crystal, system, theory, remark, result
a-SiO₂ slab with a trimethylsilyloxy surface density of 2.1/nm² and a surface OH density of 2.1/nm², "etch step (*O)3Si(OSi(CH3)3) + HF(g) + NH3(g) → (*O)3SiF + NH3(g) + Si(CH3)3(OH)(g) (HF replacing OSi(CH3)3, with NH3 as the proton's relay), Si site with initial Si-O bond lengths of 1.59, 1.61, 1.65 and 1.65 Å, cleavage of the 1.59 Å bond, 1.45 nm² surface cell", HSE06-D3(BJ)//r²SCAN+rVV10, r2SCAN+rVV10 missed its lab check on barriers; one patch of a glass that a learned potential made; one site of one small amorphous model; the saddle covers only part of the step, "reaction barrier with an intermediate as the reference 1.34 eV; ΔE_TS vs. isolated reactants -0.43 eV; ΔE‡_rev (from an intermediate) 0.80 eV; max(E_later − E_earlier) over all pairs of states on the reaction pathway, desorption included 1.97 eV"
amorphous In-Ga-O with In:Ga = 2:1, "In atom (bonded to 5 O at 2.06 to 2.17 Å), quenched structure 6, no defects", LAK on r²SCAN geometries, "such values missed their lab check, which had only other elements; a learned potential made the glass", C_Q (e²qQ/h) of ¹¹⁵In -265 MHz